Computed values

CsScSeS (space group R3m) was studied in r2SCAN+rVV10, where its average volume per atom equals 27.1 Å³ per atom. intermetallic Au₇Hg (space group R-3m) was studied in r2SCAN, where its magnetic moment equals 0.00 Bohr magnetons per atom. the barium tin phosphide Ba₃SnP₃ (space group P2₁/c) was studied in r2SCAN+rVV10, where its magnetic moment equals 0.00 Bohr magnetons per atom. the indium gallium sulfide InGaS₂ (space group R3m) was studied in HSE06, where its calculated bandgap energy equals 1.86 eV. Within r2SCAN, In4Al4Se3S5 (space group Cc) is found to have a shear modulus of 7 GPa and an E of 18 GPa. Within r2SCAN, the (10-1) surface of Ga2Ge2O7 (space group P21/c) is found to have an ionization potential of 7.71 eV. Within r2SCAN, CsPt8Si8 (space group P422) is found to have a heat of formation of -0.64 eV/atom. intermetallic CuBi (space group Pmma) was studied in optB86b-vdW, where its magnetic moment equals 0.00 Bohr magnetons per atom. La₅LuSi₁₂N₂₂ (space group P4nc) was studied in PBEsol, at the ground state's structure, where its estimated depth of the Ce³⁺ 5d level below the conduction band edge equals 0.75 eV. AgVB₂O₆ (space group Cmc2₁) was studied in r2SCAN, where its heat of formation equals -2.14 eV/atom. BaPd2Sn (space group Pnma) was studied in r2SCAN, where its heat of formation equals -0.73 eV/atom. Within r2SCAN, intermetallic Li₆Co₇ (space group P6/m) is found to have a theoretical density of 4.68 g/cc, an energy above the convex hull of competing phases of 225 meV atom⁻¹, a cohesive energy of 3.05 eV/atom and a Fermi-level density of states of 0.47 per eV per atom. Within r2SCAN+rVV10, LaCuTeSe (space group P3m1) is found to have a calculated smallest valence-to-conduction band separation at the same k-point of 1.82 eV. Within r2SCAN, the sodium bismuth niobium oxide Na₂BiNbO₆ (space group R3) is found to have an average volume per atom of 13.6 Å³ per atom. BiMnSbSeS₃ (space group Cmc2₁) was studied in r2SCAN+rVV10, where its heat of formation equals -0.57 eV/atom. N at an interstitial site (Nᵢ) in intermetallic Hf₃Cu₂Ga (space group Fd-3m) was studied in r2SCAN (remark: in a cell of 24 atoms), where its single-atom nitrogen binding energy in the host equals 4.72 eV and its V(host + one N atom) − V(host) equals -0.1 Å³. AgIn₈GaAl₆O₂₄ (space group Amm2) was studied in r2SCANh, where its calculated electronic band gap Eg with SOC included equals 1.69 eV and its energy above the convex hull of competing phases equals 59 meV atom⁻¹. Pb₁₆PdZr₃Ti₁₂O₄₈ (space group P4mm) was studied in r2SCANh, where its calculated electronic band gap Eg with SOC included equals 1.90 eV and its theoretical density equals 8.03 g/cc. intermetallic NiRh₃ (space group Pmmn) was studied in r2SCAN, where its theoretical density equals 11.57 g/cc, its energy above the convex hull of competing phases equals 43 meV atom⁻¹, its cohesive energy equals 5.20 eV/atom and its Fermi-level density of states equals 1.32 per eV per atom. The (0001) surface of InHf3S6 (space group R-3) was studied in r2SCAN+rVV10, where its work function equals 3.99 eV. Within the study of adsorption in HSE06+D4 (starting from r2SCAN's structures), the (100) surface plane of Ga₂SiO₅ (space group Pnnm) is found to have a H* adsorption energy ΔE_ads (hybrid DFT, HSE06+D4) of -0.69 eV. The (111) surface of ThRu2B2 (space group Fddd) was studied in r2SCAN, where its work function equals 3.13 eV. Within LDA, the yttrium silicide Y₅Si₄ (space group Pnma) is found to have a shear modulus of 45 GPa and an E of 114 GPa. Within r2SCAN, the (110) surface of NbNiAl (space group F-43m) (no spin) is found to have a surface energy per unit area of 2.57 J m⁻².